Computed values

[r2SCAN+rVV10] Ca6Sb2PS (P21/c, #14): net spin moment μ_S from a spin-orbit calculation = 1.00 μB per formula unit
[r2SCAN meta-GGA] BaBi7Ti6O24 (P1): net spin moment μ_S from a spin-orbit calculation = 1.00 μB per formula unit